Computed values

Formula & Method & Remark & Ea from the adsorbed reactant [eV] \\
\hline
elementary step CH2CH* → CH2C* + H* on D0₂₃-type ZrAl3(110) with Al termination & optB88-vdW//rev-vdW-DF2 & the same calculation in rev-vdW-DF2 missed its lab check & 0.84 \\